Pt2 Ru1 Sc3, slab model of the (10-10) surface, ~12 Å slab cut parallel to {211} of the cubic parent structure, with Cu occupying the outermost Pt sites
functional: r2SCAN-L
vacuum work function: 3.39 eV

Au2 Cu1 Ta1 (P4mm, no. 99)
functional: GGA-PBEsol
remark: without LO-TO splitting
top zone-centre optical mode: 219 cm⁻¹

SrNi2Ga2, (101) film, about 12 Å thick (on the ordered crystal's own axes), with In for the outermost Ga
functional: GGA-PBEsol
vacuum work function: 4.03 eV

Hf2 Se8 Ta1 Ti1 (C2/m, no. 12), Sb-on-Se substitution (next to 1 Hf and 2 Ta), 1-in-24 replacement
functional: HSE06+D3(BJ)
remark: doubtful: it includes the strain energy of another functional's geometry
energy of substitution: 1.90 eV

Au2 Sr1 Zn2 (P4/nmm, no. 129), (100) face, 6.8 Å thick film
functional: GAM
vacuum work function: 3.45 eV

Cu3 Zr1 (P6_3/mmc, no. 194), (0001) face, 4.2 Å thick film
functional: r2SCAN+SOC
vacuum work function: 4.12 eV

Ag1 Cs3 F4 (Immm, no. 71), neutral Cs vacancy (6-fold site), supercell of 32 atoms
functional: RS-DDH
calculated largest gap near E_F: 4.224 eV
calculated gap between the highest occupied and lowest unoccupied levels: 0.574 eV
net μ_spin per cell: 1 Bohr magnetons
largest local magnetic moment (spin contribution): 0.236 Bohr magnetons

Fe2 V3 (P4/mmm, no. 123)
functional: GGA-PBEsol
average volume per atom: 11.7 A^3/atom

Au6 Lu1 Y1 (Pmm2, no. 25)
functional: GGA-PBEsol
heat of formation: -0.72 eV atom⁻¹

Br2 Cl4 Rb2 Ti1 (I4/mmm, no. 139), (100) face, 3.6 Å thick film
functional: HISS
calculated minimum direct band gap: 3.856 eV

Ge5 Si2 Sn5 (P3m1, no. 156), Sb-on-Ge substitution (site 1 of 5), 1-in-15 replacement
functional: HSE
remark: doubtful: it includes the strain energy of another functional's geometry
energy of substitution: 0.75 eV

Ca1 I1 P1 Sr1 (R3m, no. 160), Br-on-I substitution, doped with 14.3% bromine
functional: GGA-PBEsol
calculated largest gap near E_F: 1.454 eV
calculated gap between the highest occupied and lowest unoccupied levels: 1.454 eV

Ge3 N8 Si3 (P3, no. 143), Ga-on-Ge substitution (site 1 of 2), 1-in-6 replacement
functional: r²SCAN
net μ_spin per cell: 1 Bohr magnetons
largest local magnetic moment (spin contribution): 0.532 Bohr magnetons

Hf2TiPt9 (P4/mmm)
functional: GGA-PBEsol
DOS within ~0.4 eV of E_F: 0.419 states/eV per atom

La1 Pd4 Sn2 (P4_2/mnm, no. 136), (100) face, 12.0 Å thick film
functional: MS0
vacuum work function: 3.23 eV

As1 F5 O1 Rb2 (I4mm, no. 107), neutral O vacancy, supercell of 36 atoms
functional: GGA-PBEsol
calculated largest gap near E_F: 3.321 eV
calculated gap between the highest occupied and lowest unoccupied levels: 3.321 eV